Sr3AlHO4 (I4/mcm) by r²SCAN → valence-band separation E_v1 − E_v2 0.00 eV
orthorhombic MoCa₃N₄ (Pnma) by r²SCAN → valence-band separation E_v1 − E_v2 0.00 eV
tetragonal Rb₂N₃I (P4/mbm) by r2SCAN+rVV10 → valence-band separation E_v1 − E_v2 0.00 eV
monoclinic C₇H₁₁NO₄ (P2₁) by r2SCAN+rVV10 → valence-band separation E_v1 − E_v2 0.00 eV